Calculated properties

Formula  System  Functional  Remark  Result
α-cristobalite SiO2(101) with 4.9 single silanols per nm²  reaction O-Y(MeCp)2* + H2O → O-Y(MeCp)(OH)* + MeCpH (co-reactant's ligand exchange; following O-H* + Y(MeCp)3 → O-Y(MeCp)2* + MeCpH; the grafted Y is bonded to one O and one OH of the surface), 1.63 nm² cell  r2SCAN+rVV10  -  slab HOMO energy vs. vacuum before reaction -5.37 eV; energy of the slab's lowest unoccupied state relative to the vacuum level before reaction -1.48 eV; Δμz per cell at the TS relative to the surface before reaction (z along the outward normal) 0.66 e Å; Hirshfeld atomic charge q of the Y reaction center at the transition state 0.76 e
gaseous Pd(MeCp)(allyl)  name: (allyl)(methylcyclopentadienyl)palladium  binary-encounter-Bethe (BEB) theory on G0W0 levels//ωB97X-D3(BJ)  not checked against measurements  electron-impact total ionization cross section (TICS) at 50 eV 29.6 Å²; electron-impact total ionization cross section (TICS) at 70 eV 31.0 Å²; electron-impact total ionization cross section (TICS) at 100 eV 30.0 Å²; electron-impact total ionization cross section (TICS) at 200 eV 23.8 Å²; electron-impact total ionization cross section (TICS) at 500 eV 14.0 Å²; electron-impact total ionization cross section (TICS) at 1000 eV 8.49 Å²